First-principles data

We ran HSE06 + SOC on holes in HgCd2Te3 in Cmc2_1, #36 and found that its absolute Seebeck coefficient S(T = 900 K) at doping level N = 1e+18 cm⁻³ is 506 μV K⁻¹, its absolute Seebeck coefficient S(T = 900 K) at doping level N = 1e+19 cm⁻³ is 408 μV K⁻¹, its absolute Seebeck coefficient S(T = 900 K) at doping level N = 1e+20 cm⁻³ is 220 μV K⁻¹ and its absolute Seebeck coefficient S(T = 900 K) at doping level N = 1e+21 cm⁻³ is 73 μV K⁻¹.

We ran DFT-r2SCAN on Li2AgSb in F-43m and found that its peak electromechanical coupling k² of the shear thickness mode is 0.0 %, its highest e31,f under substrate clamping is 0.04 C/m² and its maximum harvesting FOM (e31,f)²/(ε_0ε_r) is 0.01 GPa.

We ran HSE06 + SOC on BaYAuTe2Se in Cmcm, #63 and found that its conductivity-to-relaxation-time ratio (undoped, a direction, 600 K) is 5.6e-05 ×10¹⁸ per Ω m s, its conductivity-to-relaxation-time ratio (undoped, a direction, 900 K) is 0.0047 ×10¹⁸ per Ω m s, its intrinsic electrical conductivity in the b direction divided by the relaxation time at 600 K is 2.4e-05 ×10¹⁸ per Ω m s, its intrinsic electrical conductivity in the b direction divided by the relaxation time at 900 K is 0.0021 ×10¹⁸ per Ω m s, its undoped electrical conductivity over relaxation time along the c axis at 600 K is 1.8e-05 ×10¹⁸ per Ω m s and its undoped electrical conductivity over relaxation time along the c axis at 900 K is 0.0015 ×10¹⁸ per Ω m s.

When Ca2Pd3O8 in C2/m is calculated with DFT-r2SCAN, the vibrational free energy at 50 K is 70 meV/atom, the vibrational free energy at 100 K is 69 meV/atom, the vibrational free energy at 200 K is 62 meV/atom, the vibrational free energy at 298 K is 48 meV/atom, the vibrational free energy at 600 K is -31 meV/atom and the vibrational free energy at 1000 K is -191 meV/atom.

When chalcopyrite CdSiAs2 in I-42d is calculated with DFT-r2SCAN, the electron-phonon contribution to the band gap temperature coefficient at 300 K (fixed lattice) is -0.21 meV/K, the band gap ZPR at fixed lattice parameters is -37 meV and the vibrational correction to the static bandgap at 300 K without lattice expansion is -79 meV.

We ran r2SCAN+U on SrCoAs2O7 in P2_1/c, #14 and found that its net magnetization is 0.00 μB/atom.

We ran HSE06 + SOC on holes in Ba5Sn3 in I4/mcm, #140 and found that its absolute Seebeck coefficient S(T = 300 K) at doping level N = 1e+18 cm⁻³ is 47 μV K⁻¹, its absolute Seebeck coefficient S(T = 300 K) at doping level N = 1e+19 cm⁻³ is 51 μV K⁻¹, its absolute Seebeck coefficient S(T = 300 K) at doping level N = 1e+20 cm⁻³ is 64 μV K⁻¹ and its absolute Seebeck coefficient S(T = 300 K) at doping level N = 1e+21 cm⁻³ is 4 μV K⁻¹.

When OsSbSe in P2_1/c, #14 is calculated with DFT-r2SCAN, the root mean square displacement (RMSD) of Se along the crystallographic a axis at 298 K is 0.058 angstrom, the root-mean-square displacement of selenium atoms along b at 298 K is 0.057 angstrom and the u_rms,∥c(Se, 298 K) is 0.058 angstrom.